Simulation summary

Formula & Space group & Case & Theory & Remark & Result \\
\hline
VCrB & #62 & - & r2SCAN & - & λ$_{dip}$ (reflectance) 500 nm; reflectivity at the dip 54 % \\
TaNb6Mo2 & C2/m & - & r2SCAN & - & partial DOS of Ta 5d states at E$_{F}$ per eV and Ta atom 0.81; partial DOS of Nb 4d states at E$_{F}$ per eV and Nb atom 0.96; partial DOS of Mo 4d states at E$_{F}$ per eV and Mo atom 0.65 \\
Ca$_{2}$Cu$_{6}$As$_{5}$ & #139 & - & r2SCAN & - & free-carrier plasma energy without interband screening 3.30 eV; minimum Drude plasma frequency over polarization directions 3.03 eV; lowest-energy plasmon 15.37 eV; solar-weighted absorptance of an optically thick sample 53 %; visible transmittance T$_{vis}$ at a film thickness of 10 nm 34 %; width of the energy range where the principal components of Re ε differ in sign 0.00 eV \\
YMn3Si2 & C2/m, #12 & - & r2SCAN & - & elastic stiffness constant C$_{46}$ 6.7 GPa \\
Pb$_{3}$O$_{2}$I$_{2}$ & #62 & - & r2SCAN+rVV10 & - & m*$_{DOS}$ (electrons) 0.91 m_e; N$_{c}$ at 300 K 2.2e+19 cm^-3; energy separation to the next conduction band 0.00 eV; hole effective mass 1.6 m_e; m$_{h}$* (DOS) 2.5 m_e; effective density of states at the valence band edge at 300 K 1e+20 cm^-3 \\
KCoAlCl$_{6}$ & #5 & - & r2SCAN+U+rVV10 & - & volume 25.2 Å³/atom \\
BiAsO$_{3}$ & #11 & - & r2SCAN+rVV10 & - & bulk modulus (K) 25.1 GPa \\
silicon monotelluride & #8 & - & r2SCAN+rVV10 & elastically unstable & elastic stiffness constant C$_{46}$ 0.0 GPa \\
IrCu$_{2}$Zn$_{6}$ & #164 & - & r2SCAN & - & ⟨V$_{Bader}$⟩(Ir) 19.2 Å3; ⟨V$_{Bader}$⟩(Cu) 12.4 Å3; ⟨V$_{Bader}$⟩(Zn) 12.6 Å3 \\
cotunnite-type SnCl2 & Pnma & - & r2SCAN+rVV10 & - & energy offset between the first and second valence bands 0.00 eV \\
Hf$_{6}$BBi$_{2}$ & #189 & - & r2SCAN & - & Drude plasma frequency 2.11 eV; RMS Fermi velocity 3.46 ×10⁵ m/s; ρλ 40.0 ×10⁻¹⁶ Ω m²; lowest plasma frequency ω$_{p}$ 1.07 eV; maximum plasma energy ħω_p 3.33 eV; resistivity × MFP along the best axis 16.2 ×10⁻¹⁶ Ω m² \\
SrCaLa$_{2}$ & #160 & - & r2SCAN & - & DOS at E$_{F}$ 0.79 per eV per atom \\
La4SnPSe2 & P2/m & - & r2SCAN+rVV10 & - & reflectivity at 450 nm 32 %; reflectivity at 550 nm 29 %; reflectivity at 633 nm 29 %; reflectivity at 650 nm 30 % \\
Li$_{3}$NpN$_{3}$ & #221 & 237Np Mössbauer spectrum & r2SCAN & - & Np isomer shift relative to NpAl$_{2}$ -54 mm/s; Np quadrupole coupling constant 0.00 mm/s \\
YPdP & P63/mmc & - & r2SCAN & - & average imaginary part of the interband relative permittivity (800–2500 nm) 8.8 \\
V$_{4}$MoRu$_{3}$ & #47 & - & r2SCAN & - & elastic stiffness constant C$_{11}$ 424 GPa; elastic stiffness constant C$_{12}$ 173 GPa; elastic stiffness constant C$_{13}$ 162 GPa; elastic stiffness constant C$_{22}$ 400 GPa; elastic stiffness constant C$_{23}$ 193 GPa; elastic stiffness constant C$_{33}$ 405 GPa \\